Crystal	Space group	System	Method	Result
Rb2IBrF2	Cmcm, No. 63	-	AM05	average electron effective mass 0.90 m_e
Rh2PtGa	P4/mmm, No. 123	on the lattice of Rh2PtSn	PBEsol	calculated VBM–CBM gap 0.0 eV